First-principles data

According to PBEsol + non-self-consistent spin-orbit coupling on rescaled r2SCAN geometries, a free-standing (0001) nanofilm (thickness 0.88 nm) of hexagonal NbSi2 (P6_222) (4 atomic layers, 300 K, current along [11-20]) (remark: not checked against measurements) has a ballistic conductance per width (Fermi level shifted by -0.2 eV) of 6.00 G₀/nm, a ballistic conductance per width (Fermi level shifted by -0.1 eV) of 7.02 G₀/nm, a ballistic conductance per width (Fermi level shifted by +0.1 eV) of 6.77 G₀/nm and a ballistic conductance per width (Fermi level shifted by +0.2 eV) of 5.84 G₀/nm.

According to optB88-vdW//r2SCAN+rVV10, the reaction O-H* + SiMe3(NMe2) → O-SiMe3* + HNMe2 (SiMe3(NMe2) = (dimethylamino)trimethylsilane) on a-TiO2 (4.1 OH/nm²) (1.46 nm² cell) (remark: r2SCAN+rVV10 missed its lab check on barriers; one patch of a glass that a learned potential made) has an activation barrier (from the adsorbed state) of 0.25 eV and a transition-state energy (relative to the separated reactants) of -1.01 eV.

At the r²SCAN level, Si-site Sb at the coincidence heterointerface of CoSi2(111) (Si termination) with Ru(0001) (substituting for Si 1.0 Å from the interface plane, one solute atom per 0.86 nm², matched at 7:13 surface cells, rotated by 5.2°, Ru strained by 2% and 2%) (remark: not checked against measurements; an idealized interface, with no sites tried inside the Ru) shows a segregation energy from a substitutional site in bulk CoSi2 (negative if bound) of 0.22 eV.

At the HSE06 ΔSCF on r2SCAN+rVV10 geometries level, a C atom (in a molecule with no bond to the surface; bonded to 2 O and C) of intact adsorbed acetic acid on (101) face of alpha-cristobalite SiO2 with 2.4 O-bound trimethylsilyl groups and 2.4 OH groups per square nanometre (coverage 0.61 per nm²) (remark: not checked against measurements; one of several forms of this termination; at best metastable, as a reacted form is lower; less sure, as electrons probably drifted into a level that the hole pulls down) shows a core-level C 1s binding-energy shift (relative to C bonded to 2 O and C in gaseous AcOH) of -1.01 eV.

According to HSE06 on r2SCAN geometries, an O atom (bonded to 2 In and 1 Zn; 3.08 Å from the defect) at an O vacancy (charge 0; the missing O was bonded to 3 In; nearest metals In at 1.6 Å, In at 2.0 Å, In at 2.3 Å, In at 3.6 Å and In at 3.6 Å) in a-In-Zn-O (cation ratio In:Zn = 2:1) (remark: such values missed their lab check; a learned potential made the glass; it may ionize in a larger cell) has a quadrupole coupling C_Q of ¹⁷O of 4.68 MHz.

According to transition-state theory on r2SCAN-D4//ωB97M-V, the gas-phase reaction InH2(tBu) → InH + isobutane (remark: not checked against measurements) has a log10 of the high-pressure rate constant in s⁻¹ (200 °C) of -4.1, a log10 of the high-pressure rate constant in s⁻¹ (300 °C) of -1.0 and a log10 of the high-pressure rate constant in s⁻¹ (400 °C) of 1.2.

According to transition-state theory on HSE06-D3(BJ)//r2SCAN+rVV10, the reaction O-H* + Hf(MeCp)2Me(OMe) → O-Hf(MeCp)2Me* + MeOH (Hf(MeCp)2Me(OMe) = methoxo(methyl)bis(methylcyclopentadienyl)hafnium) at a full inhibitor layer of acetylacetone (enol) (bound by Hacac + OH* → C5H7O2* + H2O; 3.3 per nm²) on a-HfO2 (6.7 OH/nm²) (1.19 nm² cell, gas at 10 Pa) (remark: not checked against measurements; a higher saddle may lie on the way; a lower path may exist; a spectator ligand has slipped on or left its metal; a surface atom is drawn up, over an unknown barrier; an unconfirmed saddle; one patch of a glass that a learned potential made; with estimated vibrations) has a log10 of the rate constant of the reaction from the adsorbed state in s⁻¹ (250 °C) of -21.0.

At the B2GP-PLYP-D3(BJ)//ωB97X-D3(BJ) level, the gas-phase dissociative electron attachment e⁻ + SiCl3(OiPr) → SiCl2(OiPr) + Cl⁻ (remark: not checked against measurements) shows a thermochemical threshold energy at 0 K of 1.24 eV.

According to B2GP-PLYP-D3(BJ)//ωB97X-D3(BJ), gaseous InMe2(OtBu) (name: (tert-butoxo)dimethylindium) (remark: not checked against measurements) has a vertical ionization energy of 8.98 eV, an adiabatic ionization energy of 8.11 eV, an adiabatic electron affinity of 0.48 eV and an anion vertical detachment energy of 1.32 eV.

At the rev-vdW-DF2 level, the reaction cyclo[CH2CHCHCHCHCH]* → C6H6* + H* on Si-terminated TiSi(210) (axes b < c < a) (remark: this method missed its lab check) shows an activation barrier from the adsorbed reactant of 0.51 eV.

At the ωB97M-V/C-PCM//B3LYP-D4 level, HF2⁻ attack in aqueous solution that breaks the Si–Si bond of SiH(OH)-Si on a (100)-type edge of a ten-atom silicon cage passivated with hydrogen (3 further explicit waters, etchant at 1 mol/L, associative path) (remark: this method missed its lab check; the change with temperature is unreliable; the vibrations don't confirm a saddle) shows a log10 of the Eyring rate per bond in s⁻¹ (80 °C, 1 mol/L of etchant) of 3.3.

At the HSE06 ΔSCF on r2SCAN+rVV10 geometries level, an O atom (in CH3O2; bonded to C, and to Si of the surface) of reacted HCOOH (turned into CH3O2 (with H from the slab, on Si)) on (2×1)-reconstructed Si0.5Ge0.5(100) with each dimer atom capped by a single H (coverage 0.82 per nm²) (remark: one random arrangement of the alloy; other products may be lower) shows a core-level O 1s binding energy (from the vacuum level of the adsorbate-free surface, calibrated to one measured line) of 536.28 eV.

According to ωB97M-V/SMD//B3LYP-D4, the first intermediate in the aqueous cleavage of the Ge-O bond of GeCl2(OH)-OGeH3 (a cluster model of GeO2) by HF with H3O⁺ (3 further explicit waters, etchant at 1 mol/L, its parts already together, associative path; at this point: adduct) has a Ge-O Wiberg bond order (bond to the leaving group) of 0.72, an intrinsic atomic orbital charge on the central Ge of 1.49 e, an intrinsic atomic orbital charge on the leaving O of -0.88 e and a Ge-F Wiberg bond order (new bond) of 0.47.

At the r2SCAN+rVV10//rev-vdW-DF2 level, BH2OCH(CH2N(CH3)2)(CH3) adsorbed on Cu(111) (remark: the same calculation in rev-vdW-DF2 missed its lab check) shows an adsorption energy (negative if bound) of -1.06 eV and a formation energy (against BH3(g), H2O(g), CH4(g), NH3(g) and H2(g)) of 2.10 eV.

At the LDA level, the polar o-phase of ZrO2 (Pca2₁) ((111) film at -3% biaxial strain, single domain, axis 1 the long one and 3 along the polarization as counted from fluorite) (remark: not checked against measurements) shows an elastic constant C11 of 460 GPa, an elastic constant C22 of 408 GPa, an elastic constant C33 of 347 GPa, an elastic constant C23 of 136 GPa, an elastic constant C13 of 155 GPa and an elastic constant C12 of 210 GPa.

At the rev-vdW-DF2 level, the surface reaction MoF(ads) → Mo(ads) + F(ads) on Si-terminated Mo5Si3(110) shows a Mo-F distance in the transition state (breaking bond) of 4.12 Å, a magnitude of the transition state's imaginary frequency (rigid slab) of 100 cm-1, a net Bader charge on the adsorbate in the transition state of -0.77 e and a zero-point correction to the forward barrier of -0.02 eV.

At the rev-vdW-DF2 level, the reaction CH3NH2* → CH3NH* + H* on Sc/Si-terminated ScSi(010) (axes c < a < b) shows a N-H distance in the transition state (breaking bond) of 1.55 Å, a magnitude of the transition state's imaginary frequency (rigid slab) of 1059 cm-1, a net Bader charge on the adsorbate in the transition state of -0.70 e and a zero-point correction to the forward barrier of -0.24 eV.

At the r2SCAN molecular dynamics level, one impact of a neutral 15 eV He atom on W(100) without adsorbates (incident along the normal, on a line that passes 0.53 Å from W at the top and 1.73 Å from W 1.5 Å below the top, slab at 0 K, depths below the host's highest atom, negative above it) (remark: one trajectory, not a mean) shows a kinetic energy of the slab (at 0.5 fs) of 0.00 eV, a kinetic energy of the slab (at 2.9 fs) of 0.00 eV, a kinetic energy of the slab (at 5.3 fs) of 0.00 eV, a kinetic energy of the slab (at 7.8 fs) of 0.00 eV, a kinetic energy of the slab (at 10.5 fs) of 0.15 eV and a kinetic energy of the slab (at 11.5 fs) of 0.40 eV.

According to r²SCAN, the symmetric Σ57 (871) tilt boundary about [-111] in bcc-Ta (remark: not checked against measurements; may depend on the cell's size) has a work of separation of 4.46 J/m².

At the ωB97M-V//PBE0-D3(BJ) level, the gas-phase reaction SiI3OCH3 → SiHI3 + HCHO (remark: not checked against measurements) shows a reaction enthalpy at 298 K of 194.3 kJ/mol.

According to r2SCAN-D4//ωB97X-D3(BJ), gaseous MoCl3(NEtMe)⁻ (quartet, anion of: trichloro(ethylmethylamido)molybdenum) has an electronic energy of the doublet relative to the quartet of 0.58 eV.

At the LAK level, FeB-type NiY (r2SCAN structure, axes b < c < a) shows a ballistic conductance per area (across the (001) plane) of 0.349 ×10¹⁵ S/m², a ballistic conductance per area (across the (100) plane) of 0.507 ×10¹⁵ S/m², a ballistic conductance per area (across the (010) plane) of 0.558 ×10¹⁵ S/m², a ballistic conductance per area (across the (110) plane) of 0.583 ×10¹⁵ S/m², a ballistic conductance per area (across the (101) plane) of 0.427 ×10¹⁵ S/m² and a ballistic conductance per area (across the (011) plane) of 0.492 ×10¹⁵ S/m².

At the LDA level, r-TiO2 (rutile phase) ((100) film clamped to the lattice of SnO2, space group Pnn2, the ideal rutile cell's axes) (remark: not checked against measurements; the cell is polar, so this may be a frozen ferroelectric's response; undoped rutile TiO2 comes out much too soft) shows an ionic polarization from formal charges of 56.6 μC/cm².

At the PW6B95-D3(BJ)//ωB97X-D3(BJ) level, the gas-phase protolysis Pt(CH2CHCH2)2 + CH3OH → Pt(CH2CHCH2)(CH3O) + CH3CHCH2 (remark: the same calculation in ωB97M-V missed its lab check on activation energies; the saddle lies below the separated products) shows an activation enthalpy at 298 K (from separated reactants, singlet path) of 65.4 kJ/mol.

At the a mean-field microkinetic model on r2SCAN+rVV10//rev-vdW-DF2 (worse than guessing on published processes) level, the Mo3Si film grown by thermal ALD from sequential Mo(C6H6)2 and Si3H8 exposures, in that order, on Si-terminated Mo3Si(110) (doses: 10 Pa for 2 s then 100 Pa for 10 s, with 5 s purges) (remark: this model missed its lab check; the model has no sink for the precursor's carbon, so any that stays limits growth; no growth of Mo3Si, with solid SiC favoured; that may be false, as this functional puts deposition too far uphill; the lack of growth may be false, as a ligand can't leave in the model) shows a net Mo growth per cycle (100 °C) of 0.00 atoms/nm², a net Si growth per cycle (100 °C) of 0.00 atoms/nm², a net Mo growth per cycle (200 °C) of 0.00 atoms/nm² and a net Si growth per cycle (200 °C) of 0.00 atoms/nm².

At the scalar-relativistic r2SCAN level, an isolated neutral S–Te atom pair (lowest electronic state found, spin-unrestricted) shows an expectation value of S² (2.2 Å apart) of 2.01.

According to r²SCAN, an In atom (with a share of the trapped electrons; neighbours O at 2.12, 2.12, 2.17 and 2.31 Å; nearest metal Ga at 2.56 Å; 1.72 Å from the defect) at an O vacancy (charge 0; the missing O was bonded to 1 In, 2 Ga and 1 Zn; nearest metals Ga at 1.6 Å, In at 1.7 Å, Ga at 2.1 Å, Zn at 2.5 Å and Zn at 3.6 Å) in amorphous indium gallium zinc oxide with an atomic ratio of In:Ga:Zn = 1:2:1 (remark: not checked against measurements; a learned potential made the glass; with the core hole its sign may differ) has an initial-state In 1s binding-energy shift (relative to its element's mean in the defect-free film) of -0.25 eV and an initial-state In 1s binding-energy shift (relative to the same atom without the defect) of 0.14 eV.

According to CCSD(T)//ωB97X-D3(BJ), dissociative electron ionisation of isolated SnO(OH) (products: SnO, OH⁺, 2 e⁻) (remark: not checked against measurements) has a thermochemical threshold energy at 0 K of 14.66 eV.

At the HISS level, the F dopant at the O site of amorphous Ga-Zn-O with cation ratio Ga:Zn = 1:5 (at an O site originally bonded to Zn at 1.93 Å, Zn at 1.95 Å, Zn at 1.95 Å, Zn at 2.02 Å) (remark: a learned potential made the glass; not checked against measurements; one site in one model; the ion has left its site, so it's more like an interstitial near a neutral vacancy) shows a transition level below conduction band (+1/-1) of 0.11 eV.

At the rev-vdW-DF2 level, the formation of cyclo[CH2CH2CH2CHCH2CH2CHCH]* and H* from cyclo[CH2CH2CH2CH2CH2CH2CHCH]* on the Si termination of IrSi(011) (lattice constants b < a < c) (remark: not checked against measurements) shows a reaction energy (each species adsorbed separately) of -0.25 eV.

According to HSE06, h-BN (monolayer, free-standing), defect: I_N (remark: the conduction band edge is a weakly bound state; such values missed their lab check) has a transition level below conduction band (+2/+1) of 6.21 eV, a transition level below conduction band (+1/0) of 5.45 eV and a transition level below conduction band (0/-1) of 0.44 eV.

At the r²SCAN level, tetragonal (P42/nmc) Hf0.5Zr0.5O2:Be with Be at a cation-site fraction of 3.12% and compensating V_O at an O-site fraction of 1.56% (clamped to the polar phase's (111) plane at +2% biaxial strain, in its own lowest orientation, one quasi-random Zr16Hf15BeO63 cell) (remark: the same calculation in r2SCAN+rVV10 missed its lab check; the tetragonal cell is distorted, and is tetragonal only on average) shows a mean static permittivity (at fixed strain) of 29.1, a static permittivity normal to the film (at fixed strain, with its fourfold axis at about 55° to the film's normal) of 25.4, a lowest principal static permittivity (at fixed strain) of 21.6, a middle principal static permittivity (at fixed strain) of 28.4 and a highest principal static permittivity (at fixed strain) of 37.4.